r2SCAN+rVV10 run on C4H7CdN3O6S (space group P-1, no. 2) finished: bulk modulus = 26 GPa
r2SCAN+rVV10 run on Cs3BiO3 (space group P213, no. 198) finished: calculated minimum direct band gap = 3.58 eV, calculated Eg (with SOC) = 3.50 eV
r2SCAN run on TiMo3B4 (space group Amm2, no. 38) finished: mean atomic volume = 10.3 Å³/atom
r2SCAN run on Ba2Pd4In3Bi (space group P-4m2, no. 115) finished: mean atomic volume = 25.2 Å³/atom
r2SCAN run on Ni5Pt4Au (space group P4/mmm) finished: resistivity–mean free path product along the worst axis = 13.3 ×10⁻¹⁶ Ω m², current spin polarization = 49 %
r2SCAN run on Ca3LaGa4 (space group P4/mmm, no. 123) finished: La 5d orbital occupancy per atom = 2.4, mean energy of the filled lanthanum 5d states measured from the Fermi level = -2.27 eV, La 4f orbital occupancy per atom = 0.2, mean energy of the filled lanthanum 4f states measured from the Fermi level = -0.97 eV, Ga 4s orbital occupancy per atom = 1.5, mean energy of the filled gallium 4s states measured from the Fermi level = -5.95 eV
r2SCAN+rVV10 shifted to the HSE06 gap run on AsSe2 (space group P21) finished: calculated onset energy in excess of the band gap Eg = 0.10 eV, photon energy hν at the 10 per micron onset of direct absorption = 2.20 eV, direct contribution to the absorption coefficient at 589 nm = 6.9 per μm, photovoltaic efficiency limit of a 0.5 μm film from direct optical transitions = 28.4 %
r2SCAN run on YHf2Pt2 (space group I4/mmm) finished: average Bader volume per Y atom = 17.8 Å3, average Bader volume per Hf atom = 15.4 Å3, average Bader volume per Pt atom = 31.4 Å3